At the r2SCAN meta-GGA level, RbSi3As3 (Pmn21) shows a crystal density of 3.50 g/cm3 and an E_coh per atom of 3.65 eV atom⁻¹.
According to r2SCAN meta-GGA, the Ca-Zn-Al compound CaZn₂Al₂ (I4/mmm) has an atomic volume of 19.0 Å³/atom.